Computed values

We ran vdW-DF2 on ZrNi2In5 [I4/mmm] (+1% biaxial strain in the (001) plane) and found that its density of electronic states g(E) within roughly 0.2 eV on either side of the Fermi level is 0.463 states/eV per atom, its strain energy per atom is 1.165 meV per atom and its average of the two in-plane principal stresses (tension taken as positive) is 0.878 GPa.